Simulation summary

| compound | case | theory | effective volume of one added zinc atom [Å3] | change in total magnetic moment of the cell on adding one Zn atom [μB] |
|---|---|---|---|---|
| orthorhombic Gd₂TiO₅ | zinc interstitial (Znᵢ) | DFT (r2SCAN) | 7.7 | 2 |